Compound & Space group & Case & Theory & Mean bond length at the V site for 7-fold coordination [Å] & Mean bond length at the Nb site for 7-fold coordination [Å] \\
\hline
scandium niobium vanadium silicide (Sc$_{2}$NbVSi$_{4}$) & Pm & 2/2 SL & DFT (PBE) & 2.595 & 2.675 \\